First-principles data

With LAK on r2SCAN geometries, we obtain for an O atom (bonded to 3 In and 1 Ga at 1.89 to 2.36 Å) in amorphous In-Ga-O with In:Ga = 2:1 (non-defective cell, melt-quench realization 8) (remark: such values missed their lab check; a learned potential made the glass) a quadrupole coupling C_Q of ¹⁷O of -2.38 MHz.

Calculations on an O atom (bonded to 3 Ga; 1.69 Å from the defect) at an O vacancy (charge +2; the missing O was bonded to 2 Ga and 1 Zn; nearest metals Ga at 1.6 Å, Ga at 2.4 Å, Zn at 2.8 Å, Ga at 3.4 Å and Ga at 3.6 Å) in amorphous Ga-Zn oxide (Ga:Zn = 5:1) with r²SCAN (remark: such values missed their lab check; a learned potential made the glass) yield a quadrupole coupling C_Q of ¹⁷O of 6.69 MHz and a field-gradient asymmetry η of 0.60.

Calculations on an O atom (bonded to 1 In and 2 Ga; 3.00 Å from the defect) at an O vacancy holding one H (charge +1; as H on metal; the missing O was bonded to 1 In, 1 Ga and 1 Zn; nearest metals In at 1.7 Å, Zn at 2.1 Å, Ga at 2.4 Å, In at 3.2 Å and In at 3.4 Å) in amorphous In-Ga-Zn oxide (In:Ga:Zn = 2:3:1) with LAK on r2SCAN geometries (remark: such values missed their lab check; a learned potential made the glass; includes a lasting rearrangement of the glass) yield a quadrupole coupling C_Q of ¹⁷O of 5.05 MHz.

Calculations on an O atom (bonded to 2 Ga and 1 Zn; to 2 Ga and 2 Zn without the defect; 2.78 Å from the defect) at an O vacancy (charge 0; the missing O was bonded to 1 Ga and 2 Zn; nearest metals Zn at 1.4 Å, Ga at 1.7 Å, Zn at 1.9 Å, Ga at 3.1 Å and Ga at 3.4 Å) in amorphous Ga-Zn-O with Ga:Zn = 1:1 with LAK on r2SCAN geometries (remark: such values missed their lab check; a learned potential made the glass) yield a quadrupole coupling C_Q of ¹⁷O of 3.75 MHz.

With r2SCAN with semicore states, we obtain for an O atom (bonded to 3 In at 2.03 to 2.12 Å) in amorphous In-Zn-O with In:Zn = 5:1 (non-defective cell, melt-quench realization 5) (remark: such values missed their lab check; a learned potential made the glass) a quadrupole coupling C_Q of ¹⁷O of 5.21 MHz.

With LAK on r2SCAN geometries, we obtain for an O atom (bonded to 1 In and 2 Ga at 1.85 to 2.14 Å) in amorphous In-Ga-O with In:Ga = 1:1 (non-defective cell, melt-quench realization 5) (remark: such values missed their lab check; a learned potential made the glass) a quadrupole coupling C_Q of ¹⁷O of -5.43 MHz.

Calculations on an O atom (bonded to 1 In and 2 Ga at 1.83 to 2.10 Å) in amorphous In-Ga-O with In:Ga = 1:5 (non-defective cell, melt-quench realization 5) with r2SCAN with semicore states (remark: such values missed their lab check; a learned potential made the glass) yield a quadrupole coupling C_Q of ¹⁷O of 5.11 MHz.

Calculations on an O atom (bonded to 4 Zn; 3.56 Å from the defect) at an O vacancy with one H 2.6 Å away (charge +1; as H on metal; the missing O was bonded to 1 In and 3 Zn; the metals nearest to the vacant site are Zn at 2.4 Å, Zn at 2.6 Å, Zn at 2.7 Å, In at 2.9 Å and Zn at 3.1 Å) in amorphous In-Zn oxide (In:Zn = 1:5) with r²SCAN (remark: such values missed their lab check; a learned potential made the glass; includes a lasting rearrangement of the glass) yield a quadrupole coupling C_Q of ¹⁷O of 1.45 MHz and a field-gradient asymmetry η of 0.42.

Calculations on an O atom (bonded to 3 Ga; to 1 In and 2 Ga without the defect; 2.54 Å from the defect) at interstitial H (charge -1; as H on metal; nearest metals Ga at 1.8 Å, In at 1.9 Å, Ga at 3.1 Å, Ga at 3.3 Å and Ga at 3.3 Å) in amorphous In-Ga-Zn-O (In:Ga:Zn = 1:3:2) with r²SCAN (remark: such values missed their lab check; a learned potential made the glass; usually not the lowest form at this charge; includes a lasting rearrangement of the glass) yield a quadrupole coupling C_Q of ¹⁷O of 3.54 MHz and a field-gradient asymmetry η of 0.45.

With LAK on r2SCAN geometries, we obtain for an O atom (bonded to 4 In; 3.18 Å from the defect) at an O vacancy holding one H (charge +1; as H on metal; the missing O was bonded to 4 In; nearest metals In at 2.2 Å, In at 2.3 Å, In at 2.3 Å, In at 2.6 Å and In at 3.9 Å) in In₂O₃ in the amorphous state (remark: such values missed their lab check; a learned potential made the glass; the sign means little, as η is near 1) a quadrupole coupling C_Q of ¹⁷O of -2.87 MHz.

With r²SCAN, we obtain for an O atom (of a hydroxyl; neighbours Zn at 1.99 Å (which has 4 O), In at 2.17 Å (6 O), Ga at 2.27 Å (5 O); H at 0.982 Å; 0.98 Å from the defect) at interstitial H (charge +1; as a hydroxyl; nearest metals Zn at 2.3 Å, Ga at 2.6 Å, Ga at 2.7 Å, In at 2.9 Å and Zn at 2.9 Å) in amorphous In-Ga-Zn-O (In:Ga:Zn = 1:1:4) (remark: such values missed their lab check; a learned potential made the glass) a quadrupole coupling C_Q of ¹⁷O of -4.96 MHz and a field-gradient asymmetry η of 0.50.

Calculations on an O atom (bonded to 2 Ga; 3.47 Å from the defect) at an O vacancy (charge 0; the missing O was bonded to 2 Ga and 1 Zn; nearest metals Ga at 1.7 Å, Zn at 1.7 Å, Ga at 2.4 Å, Ga at 3.2 Å and Ga at 3.5 Å) in amorphous Ga-Zn-O with Ga:Zn = 2:1 with r²SCAN (remark: such values missed their lab check; a learned potential made the glass) yield a quadrupole coupling C_Q of ¹⁷O of 4.49 MHz and a field-gradient asymmetry η of 0.81.

With HSE06 on r2SCAN geometries, we obtain for an O atom (bonded to 1 In and 2 Ga; 3.03 Å from the defect) at an O vacancy holding two H (charge +2; as one H on metal and a hydroxyl; the missing O was bonded to 1 In, 1 Ga and 1 Zn; nearest metals Zn at 1.9 Å, Ga at 1.9 Å, In at 2.3 Å, Ga at 3.3 Å and In at 3.7 Å) in amorphous In-Ga-Zn-O (In:Ga:Zn = 3:2:1) (remark: such values missed their lab check; a learned potential made the glass) a quadrupole coupling C_Q of ¹⁷O of 4.62 MHz.

Calculations on an O atom (bonded to 4 Zn; 3.24 Å from the defect) at an O vacancy holding one H (charge +1; as H on metal; the missing O was bonded to 1 Ga and 3 Zn; nearest metals Ga at 1.8 Å, Zn at 2.1 Å, Zn at 2.6 Å, Zn at 2.8 Å and Ga at 3.2 Å) in amorphous Ga-Zn-O with Ga:Zn = 1:5 with LAK on r2SCAN geometries (remark: such values missed their lab check; a learned potential made the glass) yield a quadrupole coupling C_Q of ¹⁷O of 4.61 MHz.

With HSE06 on r2SCAN geometries, we obtain for an O atom (bonded to 1 In and 3 Ga; 2.64 Å from the defect) at interstitial H (charge +1; as a hydroxyl; nearest metals Ga at 2.3 Å, In at 2.6 Å, Ga at 2.8 Å, Ga at 2.8 Å and Ga at 2.9 Å) in amorphous In-Ga-Zn-O (In:Ga:Zn = 1:2:1) (remark: such values missed their lab check; a learned potential made the glass) a quadrupole coupling C_Q of ¹⁷O of 2.13 MHz.

With LAK on r2SCAN geometries, we obtain for an O atom (bonded to 3 Ga; 3.12 Å from the defect) at interstitial H (charge -1; as H on metal; nearest metals Ga at 1.5 Å, Ga at 2.4 Å, Ga at 3.1 Å, Ga at 3.2 Å and Ga at 3.3 Å) in amorphous Ga2O3 (remark: such values missed their lab check; a learned potential made the glass; usually not the lowest form at this charge) a quadrupole coupling C_Q of ¹⁷O of 4.95 MHz.

With LAK on r2SCAN geometries, we obtain for an O atom (bonded to 1 In and 3 Zn; 3.53 Å from the defect) at an O vacancy (charge 0; the missing O was bonded to 1 In and 3 Zn; nearest metals Zn at 1.5 Å, Zn at 1.5 Å, In at 2.1 Å, Zn at 2.5 Å and Zn at 3.0 Å) in amorphous In-Zn-O with In:Zn = 1:3 (remark: such values missed their lab check; a learned potential made the glass; it may ionize in a larger cell) a quadrupole coupling C_Q of ¹⁷O of 3.63 MHz.

With r²SCAN, we obtain for an O atom (bonded to 4 In; 2.28 Å from the defect) at an O vacancy (charge +2; the missing O was bonded to 4 In; nearest metals In at 2.1 Å, In at 2.3 Å, In at 2.5 Å, In at 2.6 Å and In at 3.3 Å) in amorphous In-Zn-O with In:Zn = 2:1 (remark: such values missed their lab check; a learned potential made the glass) a quadrupole coupling C_Q of ¹⁷O of 2.83 MHz and a field-gradient asymmetry η of 0.24.

With r2SCAN with semicore states, we obtain for an O atom (bonded to 1 In and 1 Ga at 1.77 to 2.01 Å) in amorphous In-Ga-O with In:Ga = 1:2 (non-defective cell, melt-quench realization 4) (remark: such values missed their lab check; a learned potential made the glass) a quadrupole coupling C_Q of ¹⁷O of -6.24 MHz.

With HSE06 on r2SCAN geometries, we obtain for an O atom (bonded to 3 In; 2.76 Å from the defect) at an O vacancy (charge 0; the missing O was bonded to 1 In and 2 Ga; nearest metals In at 1.4 Å, Ga at 1.8 Å, Ga at 2.3 Å, In at 3.5 Å and In at 3.5 Å) in amorphous In-Ga-Zn oxide (In:Ga:Zn = 3:1:1) (remark: such values missed their lab check; a learned potential made the glass; it may ionize in a larger cell) a quadrupole coupling C_Q of ¹⁷O of 4.53 MHz.

With LAK on r2SCAN geometries, we obtain for an O atom (bonded to 2 Ga and 1 Zn at 1.80 to 1.98 Å) in amorphous In-Ga-Zn-O (In:Ga:Zn = 1:4:1) (non-defective cell, melt-quench realization 4) (remark: such values missed their lab check; a learned potential made the glass) a quadrupole coupling C_Q of ¹⁷O of 2.15 MHz.

Calculations on an O atom (bonded to 3 In and 1 Zn; to 2 In and 2 Zn without the defect; 3.05 Å from the defect) at an O vacancy holding one H (charge -1; as H on metal; the missing O was bonded to 1 In and 3 Zn; nearest metals Zn at 1.9 Å, Zn at 2.1 Å, In at 2.3 Å, Zn at 2.4 Å and Zn at 2.8 Å) in amorphous In-Zn-O with In:Zn = 1:2 with r²SCAN (remark: such values missed their lab check; a learned potential made the glass; it may ionize in a larger cell; metals trap two of the electrons, and in HSE06 such forms are almost never as stable as charge +1) yield a quadrupole coupling C_Q of ¹⁷O of 2.30 MHz and a field-gradient asymmetry η of 0.47.

Calculations on an O atom (bonded to 2 In, 1 Ga and 1 Zn; 3.25 Å from the defect) at an O vacancy with one H 3.4 Å away (charge -1; as H on metal; the missing O was bonded to 3 In and 1 Zn; the metals nearest to the vacant site are Ga at 1.6 Å, In at 1.7 Å, In at 2.4 Å, Zn at 3.0 Å and In at 3.6 Å) in amorphous In-Ga-Zn-O (In:Ga:Zn = 2:1:1) with LAK on r2SCAN geometries (remark: such values missed their lab check; a learned potential made the glass; metals trap two of the electrons, and in HSE06 such forms are almost never as stable as charge +1) yield a quadrupole coupling C_Q of ¹⁷O of -3.54 MHz.

With r²SCAN, we obtain for an O atom (bonded to 3 In and 1 Zn; 3.16 Å from the defect) at an O vacancy (charge +2; the missing O was bonded to 2 In, 1 Ga and 1 Zn; nearest metals In at 2.3 Å, Zn at 2.5 Å, Ga at 2.8 Å, In at 2.8 Å and Ga at 3.0 Å) in amorphous In-Ga-Zn oxide (In:Ga:Zn = 1:1:2) (remark: such values missed their lab check; a learned potential made the glass) a quadrupole coupling C_Q of ¹⁷O of -2.92 MHz and a field-gradient asymmetry η of 0.74.